Computed values

formula & system & method & remark & barrier to jump into a neighbouring Ir vacancy [eV] \\
\hline
Mo substituting for Ir in amorphous Ir45Ta55 & site average & RPBE on r2SCAN geometries & not checked against measurements; a learned potential made the glass; some hops end in hardly any well; only 2 sites gave a value; sites were chosen for an easy hop of the host's atom & 0.69 \\